DFT results

Task: estimate the PBEsol+DMFT result for Cu1 Ni2(001) surface (C2/c) (4.0 Å slab).
Answer: calculated E_gap 0.00 eV